rev-vdW-DF2 gives GaGe2Br4F3 (P-6m2, hexagonal) a mass density of 4.02 g/cm3 and a decomposition energy (negative if stable) of 201 meV per atom.
GGA-PBE gives CaNi2As2 (I4/mmm, tetragonal) a mass density of 6.07 g/cm3, a decomposition energy (negative if stable) of -36 meV per atom, an energy of cohesion of 4.14 eV/atom and a density of states at the Fermi level of 0.50 per eV per atom.
r2SCAN meta-GGA predicts that Rb2HgF4 (I4/mmm, tetragonal) has a mass density of 5.15 g/cm3, a decomposition energy (negative if stable) of 6 meV per atom and an energy of cohesion of 3.16 eV/atom.
r2SCAN meta-GGA gives Na5YO4 (Immm, orthorhombic) a mass density of 3.12 g/cm3, a decomposition energy (negative if stable) of 56 meV per atom and an energy of cohesion of 4.07 eV/atom.
r2SCAN meta-GGA gives CdZnSi2O6 (P21/c, monoclinic) a mass density of 4.89 g/cm3 and an energy of cohesion of 5.30 eV/atom.
r2SCAN+rVV10 gives BaPbCl2F2 (P4mm, tetragonal) a mass density of 5.85 g/cm3, a decomposition energy (negative if stable) of 13 meV per atom and an energy of cohesion of 4.51 eV/atom.
GGA-PBEsol gives RaPb3 (P63/mmc) a mass density of 10.17 g/cm3 and a density of states at the Fermi level of 0.51 per eV per atom.
r2SCAN meta-GGA predicts that Cs2Au (I4/mcm) has a mass density of 4.66 g/cm3 and an energy of cohesion of 1.81 eV/atom.